Computed values

NiHf (space group P21/m)
functional: vdW-DF-cx
DOS near EF (about ±0.2 eV): 0.620 states/eV per atom
Fermi velocity averaged over the Fermi surface: 3.109 10⁵ m/s

ordered Ge0.75Sn0.25Te (space group R-3m, rhombohedral)
functional: optB86b-vdW
remark: doubtful: the gap is so narrow that the bands may be inverted
electron effective mass: 0.05 m_0

LaTi3 (space group Cmmm)
functional: LDA
remark: doubtful: it includes the strain energy of another functional's geometry
ΔHf: 0.3 eV per atom

ordered Mg0.5Zn0.5S0.5Se0.5 (space group P-4m2, tetragonal), (001) in-plane biaxial strain of +3%
functional: HSE06+BSE
refractive index n at 589 nm with electron-hole interaction: 2.515

Zn2Be3SeTe4 (space group R3m, rhombohedral), -0.75% uniaxial strain parallel to [11-20]
functional: SG4
ΔE vs. the undeformed cell: 0.381 meV per atom
uniaxial tensile stress (negative in compression): -0.662 GPa

AlCoSi (space group P21/m, monoclinic), at 6 gigapascals
functional: r²SCAN
unit cell dimension a: 4.499 angstrom
unit cell dimension b: 3.806 angstrom
c lattice constant: 4.780 angstrom
ρ: 4.886 g cm⁻³
mean distance to the closest neighbouring atom: 2.279 angstrom
min. Si–1NN distance: 2.230 angstrom

ordered Cd0.6Hg0.4Te (space group R3m, rhombohedral)
functional: Stillinger-Weber (force field)
elastic tensor component C44: 15.91 GPa
Poisson's ratio (Hill): 0.318
longitudinal wave velocity of the polycrystalline aggregate: 3.127 km s⁻¹
transverse sound velocity vt of the polycrystalline aggregate: 1.615 km s⁻¹
Debye temperature (elastic): 166.4 K

Ir2RhZn (space group I-4m2)
functional: HSEsol
computed bandgap: 0.0 eV